- BeCaSbH (P3m1, #156): DFT (PBEsol) lowest Γ-point phonon frequency excluding acoustic modes (imaginary reported as negative) 156.2 1/cm, mean clamped-ion dielectric constant 10.65, long-wavelength index of refraction (isotropic average) 3.264